Calculated properties

CaSn(CO3)2 in P21/c; DFT (r2SCAN); density: 3.78 g/cm³; energy above competing phases: 114 meV/atom; cohesive energy: 5.63 eV/atom